## a free-standing (0001) film of 7 cation layers cut from wurtzite (P63mc) ZnO, 2×2 cell, with 2 × (OH⁻ added on the positive face and H⁺ added on the negative face), doped with 1 Be for Zn per 36 Å² cell, dopants in the outermost cation layer at the polarization's positive face
LDA on r2SCAN+rVV10 geometries results
remark: not checked against measurements
solution energy (taking up wurtzite BeO and giving off wurtzite ZnO): 0.714 eV per Be

## isolated slab with 6 metal-atom layers built from bulk P21/c HfO2 in the (001) orientation, 2×1 surface cell, unpassivated surfaces, 1 Be_Hf and 1 V_O per 53 Å² supercell, dopants in the central layers of the slab
PBEsol on r2SCAN+rVV10 geometries results
remark: not checked against measurements; the doped film is only metastable
solution energy (taking up wurtzite BeO and giving off monoclinic HfO2): 2.788 eV per Be
magnitude of the change on doping in the vacuum-level step: 0.89 eV